DFT results

## SiGeS2Se2 (space group C2/m), 2 + 2 superlattice
r2SCAN+D3(BJ) results
atomic volume: 27 Å³/atom

## BaHMgSb (space group P4/nmm)
PET-OMat-S (machine-learned potential) results
atomic volume: 26 Å³/atom

## Y2AlSn2 (space group Immm)
r²SCAN results
atomic volume: 25 Å³/atom

## CSeTa2Te, 2D sheet
r2SCAN+D3(BJ) results
lattice parameter a: 3.368 Å
average nearest-neighbor distance: 2.432 Å
thickness between the outermost atoms: 6.040 Å

## ordered Ta0.5Nb0.5B2 (space group P6/mmm), (2+2) SL
HSE results
density of states within about 0.4 eV of the Fermi energy: 0.289 states/eV per atom
Hill shear modulus: 224.2 GPa
E_Hill: 544.3 GPa
stiffness matrix element C11: 654.4 GPa
stiffness matrix element C12: 125.3 GPa
stiffness matrix element C13: 202.5 GPa

## Ir3Nb2Ru3 (space group P-3m1), (2+2) SL
GGA-PBEsol results
θ_D from the mean sound velocity: 442.7 K

## RbAlS2 (space group Ama2)
GGA-PBEsol results
atomic volume: 31 Å³/atom

## B2GePTi4 (space group P-6m2)
LDA results
remark: doubtful: it includes the strain energy of another functional's geometry
formation energy from the elements: -0.7 eV/atom

## Cr4Ga (space group I4/m)
LDA results
formation energy from the elements: 0.0 eV/atom

## FeMn3Ta4 (space group Pmmm)
SCAN+rVV10 results
calculated E_g: 0.0 eV

## AlMo4N2Ru (space group P-6m2), (1+1) SL
RPA@r2SCAN results
formation energy from the elements: -0.2 eV/atom

## F2SSc2Se (space group Pmm2), (3+3) SL
r²SCAN results
electron band mass: 0.51 mₑ

## GaNb3PtTa3 (space group R3), (1+1) SL
MS2 results
density of states within about 0.4 eV of the Fermi energy: 1.127 states/eV per atom

## CCoIr2Mg (space group P4/mmm)
HSE results
calculated E_g: 0.0 eV

## Cd3MgS2Se2 (space group R3m), (2+2) SL
GGA-PBEsol results
bulk modulus: 55 GPa

## NbS2 (niobium disulfide) (space group P63mc)
r2SCAN+D3(BJ) results
density of states within about 0.4 eV of the Fermi energy: 0.517 states/eV per atom